Simulation summary

Task: estimate the HSE06 ΔSCF on r2SCAN+rVV10 geometries result for a C atom (bonded to N and 3 C; C-N 1.48 Å, C-C 1.52 to 1.53 Å) of intact adsorbed SiH2(NHtBu)2 on clean Si(100)-p(2×2) with buckled dimers (coverage 0.42 per nm²) (remark: its lab check passed, but had no case like this; at best metastable, as a reacted form is lower).
Answer: C 1s core-level binding energy (CLBE, from the surface's pre-adsorption vacuum level, aligned to one measured peak) 291.41 eV

Q: What does LAK with a full core hole on r2SCAN geometries give for an O atom (neighbours Ga at 1.98 Å (which has 6 O), In at 2.10 Å (6 O), In at 2.14 Å (6 O)) in a-InGaO (In:Ga = 2:1) (defect-free, quenched sample 2, 1 eV broadening, energy scale calibrated to ZnO's measured peak) (remark: such values missed their lab check; a learned potential made the glass)?
A: The O K-edge absorption onset at a cross section of 0.25 Mb is 531.02 eV, the centroid energy of the O K-edge absorption spectrum between 528 and 548 eV is 538.37 eV, the X-ray absorption peak energy E_p (O K edge, 1st of 4 peaks) is 533.7 eV, the O K-edge XAS peak position (peak 2 of 4) is 537.4 eV, the position of the 3rd of 4 oxygen K-edge X-ray absorption peaks is 540.0 eV and the 4th peak energy in O K-XANES (of 4 peaks) is 545.6 eV.

Task: estimate the DFT (r2SCAN) result for rock salt Al0.75Sc0.25N with Mg on 4.17% of the cation sites and Zr on 4.17% of the cation sites (stress-free, one quasi-random Al32Sc12Zr2Mg2N48 cell) (remark: the same calculation in r2SCAN+rVV10 missed its lab check).
Answer: energy relative to the wurtzite-type (B4) structure 170.3 meV per formula unit

Task: estimate the DFT (r2SCAN) result for a Zn atom (bonded to 4 O; 2.62 Å from the defect) at interstitial H (charge -1; as a hydroxyl; nearest metals Ga at 2.4 Å, In at 2.5 Å, Ga at 2.5 Å, Zn at 2.6 Å and Zn at 2.6 Å) in amorphous InGaZnO_x (In/Ga/Zn molar ratio 5/1/6) (remark: such values missed their lab check; a learned potential made the glass; it may ionize in a larger cell; metals trap two of the electrons, and in HSE06 such forms are almost never as stable as charge +1; includes a lasting rearrangement of the glass).
Answer: nuclear quadrupole coupling constant C_Q of ⁶⁷Zn -5.3 MHz and asymmetry parameter of the nuclear quadrupole interaction 0.66

Q: What does hybrid DFT (HSE06) give for a nearest-neighbor Mg_Ga–Ca_Ga pair in wurtzite gallium nitride (charge -1, spin 1/2, about Cs symmetry, nucleus: Ga with 4 N at 1.94 to 1.95 Å, 3.35 Å from the atom with the most spin) (remark: the isotropic part lacks core polarization)?
A: The ⁶⁹Ga A-tensor eigenvalue of least magnitude is -7.85 MHz, the ⁶⁹Ga principal hyperfine coupling constant (second largest in magnitude) is -9.16 MHz and the ⁶⁹Ga principal hyperfine coupling constant (largest in magnitude) is -9.64 MHz.

Task: estimate the HSE06 on r2SCAN geometries result for cleavage through a sheet of interstitial Li in the (111) plane of C in Fd-3m (4.56 Li per nm² or 1 per 4 primitive cells of the plane, neutral cell, cut between atomic planes 1.54 Å apart) (remark: not checked against measurements; may depend on the slab's thickness; less certain, as the guest may lift the face's reconstruction).
Answer: relaxed ΔW_sep per Li atom (bulk-to-surface E_seg, negative if embrittling) -8.47 eV, relative change in relaxed cleavage energy compared with the pristine crystal -75.3 % and ideal work of separation to form two relaxed surfaces 2.03 J m⁻²

Task: estimate the r2SCAN+rVV10 result for polar orthorhombic (Pca21) Hf0.5Zr0.5O2 with Sr on 6.25% of the cation sites and W on 6.25% of the cation sites (stress-free, one quasi-random Hf14Zr14Sr2W2O64 cell, uniform polarization reversal through the tetragonal structure) (remark: not checked against measurements).
Answer: polarization switching barrier 23.7 meV per formula unit, energy of the switched state referenced to the as-built state, dopants staying on the same sites -12.7 meV per formula unit and P_sp (half the switching charge along c) 51.0 μC/cm2

Task: estimate the CCSD(T)//ωB97X-D3(BJ) result for the gas-phase dissociative electron attachment e⁻ + TiCp(OMe) → TiCp⁻ + OCH3 (remark: not checked against measurements; a ground state's spin is unsure).
Answer: 0 K thermochemical threshold energy 4.60 eV

Task: estimate the transition-state theory with Eckart tunneling on ωB97M-V//ωB97X-D3(BJ) result for the gas-phase protolysis IrF5I + HI → IrF4I2 + HF (remark: this method missed its lab check on rates; overstated, as the saddle lies below the reactants; another path may be far faster; strong spin-orbit coupling is left out).
Answer: log10(k_∞/cm³ molecule⁻¹ s⁻¹) at 100 °C -11.8, log10(k_∞/cm³ molecule⁻¹ s⁻¹) at 200 °C -12.0, log10(k_∞/cm³ molecule⁻¹ s⁻¹) at 300 °C -12.1 and log10(k_∞/cm³ molecule⁻¹ s⁻¹) at 400 °C -12.1

Task: estimate the r2SCAN molecular dynamics result for one impact of a neutral 50 eV Xe atom on surface-fluorinated monoclinic HfO₂(-111) (F areal density 18.3 nm⁻²) (incident along the normal, on a line that passes 1.14 Å from F 1.0 Å above the top and 1.30 Å from Hf 0.5 Å below the top, slab at 0 K, depths below the host's highest atom, negative above it) (remark: one trajectory, not a mean).
Answer: instantaneous projectile kinetic energy (t = 1.3 fs) 50.02 eV, instantaneous projectile kinetic energy (t = 8.9 fs) 49.93 eV, instantaneous projectile kinetic energy (t = 16.5 fs) 48.99 eV, instantaneous projectile kinetic energy (t = 24.3 fs) 44.73 eV, instantaneous projectile kinetic energy (t = 32.6 fs) 37.34 eV and instantaneous projectile kinetic energy (t = 41.6 fs) 27.71 eV

Q: What does DFT (r2SCAN) give for a Ga atom (bonded to 5 O; 2.57 Å from the defect) at an O vacancy (charge 0; the missing O was bonded to 1 In, 1 Ga and 1 Zn; nearest metals In at 2.3 Å, Zn at 2.3 Å, Ga at 2.6 Å, Ga at 2.6 Å and Zn at 3.2 Å) in amorphous InGaZnO_x (In/Ga/Zn molar ratio 1/4/1) (remark: such values missed their lab check; a learned potential made the glass; it may ionize in a larger cell; includes a lasting rearrangement of the glass)?
A: The ⁷¹Ga quadrupolar coupling constant C_Q is -23.6 MHz and the asymmetry parameter of the nuclear quadrupole interaction is 0.85.

Q: What does DFT (PBEsol) give for t-phase HfO₂ (P42/nmc) with 6.25% Sc (cation-site basis) and 1.56% compensating O vacancies (O-site basis) (clamped to the polar phase's (001) plane at 0% biaxial strain, in its own lowest orientation, one quasi-random Hf30Sc2O63 cell) (remark: the same calculation in r2SCAN+rVV10 missed its lab check; the tetragonal cell is distorted, and is tetragonal only on average)?
A: The energy relative to the polar orthorhombic Pca2_1 film is 50.5 meV per formula unit.

Q: What does r2SCAN+rVV10 give for a free-standing fluorite (Fm-3m) CeO₂(111) slab with 6 cation layers (1×2 cell, bare, doped with 1 Zr for Ce per 102 Å² cell, dopants in the outermost cation layer) (remark: not checked against measurements)?
A: The solution energy (taking up monoclinic ZrO2 and giving off fluorite CeO2) is 0.731 eV per Zr and the doping-induced change in the vacuum level difference (dopant-side surface minus opposite surface) is 0.03 eV.

Q: What does DFT (r2SCAN) give for a Sn_C center in molybdenum monocarbide (MoC) in P-6m2 (rich limits set by the pure elements or spontaneous vacancies, ignoring other compounds) (remark: not checked against measurements)?
A: The solution energy of Sn under Mo-rich conditions, relative to bulk Sn is 7.95 eV and the solution energy of Sn under C-rich conditions, relative to bulk Sn is 8.38 eV.

Task: estimate the DFT (PBEsol) result for polar orthorhombic (Pca21) HfO2 with Y on 6.25% of the cation sites and Nb on 6.25% of the cation sites ((001) film at 0% biaxial strain, one quasi-random Hf28Y2Nb2O64 cell, uniform polarization reversal with oxygen crossing the cation planes, through Pbcm) (remark: not checked against measurements).
Answer: polarization switching barrier 160.5 meV per formula unit, energy of the switched state referenced to the as-built state, dopants staying on the same sites 0.8 meV per formula unit and P_sp (half the switching charge along c) 67.7 μC/cm2

Task: estimate the PBEsol + a Boltzmann size-effect model result for Sn₄Ni₃ in C2/m (averaged over orientations, single crystal with fully diffuse surfaces) (remark: not checked against measurements; its bulk resistivity comes from a calculation that missed its lab check).
Answer: square-wire resistivity at 295 K and 5 nm linewidth 47.0 uOhm cm, square-wire resistivity at 295 K and 10 nm linewidth 30.4 uOhm cm, square-wire resistivity at 295 K and 20 nm linewidth 22.0 uOhm cm and square-wire resistivity at 295 K and 50 nm linewidth 17.1 uOhm cm

Task: estimate the DFT (r2SCAN) result for Pd_Ru in a-Ru₈₀P₂₀ (mean over sites) (remark: a learned potential made the glass).
Answer: q_Bader(Pd) -0.23 e, Pd Bader volume 14.6 Å³, atomic magnetic moment of Pd 0 Bohr magnetons and d_min(Pd–X), X = any neighbouring atom 2.38 Å

Task: estimate the r2SCAN+rVV10 result for the band of the skeletal bend at C bonded to three C and Ru (mixed with the C-C stretch of CH2 bonded to two C; rock of CH3 bonded to C; the higher in wavenumber of 2 such; one mode per cell) at the reacting site after the step O-H* + Ru(EtCp)2 → O-Ru(EtCp)* + EtCpH on hydroxylated (0001) surface of α-Al₂O₃ at a bridging OH coverage of 15.3 nm⁻² (1.4 nm² cell) (remark: the product may have lower forms).
Answer: contribution of the assigned motion to the band 24 %

Q: What does r2SCAN+rVV10 give for WF₆ on alpha-cristobalite SiO₂(101) bearing 4.9 surface Cl per nm² (coverage 0.61 per nm², intact)?
A: The adsorbate charge state from Bader charge analysis (net charge, electron gain negative) is -0.03 e and the adsorption-induced vacuum level shift is 0.00 eV.

Q: What does harmonic transition-state theory on optB88-vdW//rev-vdW-DF2 give for the reaction CN* → C* + N* on Ir(211) precovered with 3.7 CHC per nm² (1.09 nm² cell) (remark: the same calculation in rev-vdW-DF2 missed its lab check on clean surfaces' barriers; the barrier may be far too high, as the path may not begin at the reactant's lowest pose; the layer rearranges into a higher form than its reference, and a lower one may exist; the search may have missed a lower arrangement of the layer)?
A: The log10 k_fwd (s⁻¹) at 200 °C is -10.0, the log10 k_fwd (s⁻¹) at 300 °C is -6.2, the log10 k_fwd (s⁻¹) at 400 °C is -3.5 and the log₁₀(k_−1/s⁻¹), reverse step, per site with θ = 1 for each reacting adsorbate, T = 300 °C is 0.8.

Task: estimate the LAK + Landauer transport result for Sc at the Σ17 (410)[001] symmetric tilt grain boundary in fcc Cu (substituting for Cu, 3.79 solute atoms per nm²) (remark: the same calculation in r2SCAN missed its lab check on pure metals' clean boundaries; may not be converged).
Answer: additional specific resistance due to the solute 0.118 fΩ m², RA product 0.251 fΩ m², electron reflection coefficient R (mean) 22.1 % and ballistic Landauer conductance per unit area 0.8825 ×10¹⁵ S/m²

Q: What does DD-r2SCAN give for a nearest-neighbor V_Si–C_Si pair in β-silicon nitride in P6₃/m (in its lowest form at each charge) (remark: the spin is unsure; the supercell may bias an open shell's anisotropy; not checked against measurements)?
A: The biaxial strain coefficient of the formation energy, (001) plane, tensile strain positive, charge state q = 0 is -90 meV/%, the minimum ∂E_form/∂ε over orientations, uniaxial tension along [100] with lateral relaxation, charge state 0 is -185 meV/% and the strain derivative of the defect formation energy for uniaxial stress along [100] (tensile strain positive), charge state 0, maximum over defect orientations is 138 meV/%.

Task: estimate the hybrid DFT (HSE06) result for an O atom (bonded to 3 Al at 1.76 to 1.89 Å; 2.3 Å from the defect's centre; 1.9 Å into the amorphous Al2O3 from the interface) at an O vacancy (charge 0; 0.1 Å into the amorphous Al2O3 from the interface) in a stack of a-HfO₂/a-Al₂O₃ stack (remark: one small model of the interface; a lower structure may be missing).
Answer: ground-state O partial charge from intrinsic atomic orbitals -0.92 e

Q: What does DFT (r2SCAN) give for interstitial Cl in TaSi2 in P6222 (another low site, Cl next to 5 Si and 2 Ta, host Si displaced off the lattice sites, 0.87 Å from the nearest ideal Si site)?
A: The lowest of the three local vibrational mode energies of Cl (host atoms fixed) is 31 meV, the Cl LVM energy (middle of 3 modes, fixed host) is 47 meV and the energy of the highest of the three local vibrational modes of Cl in a frozen host lattice is 52 meV.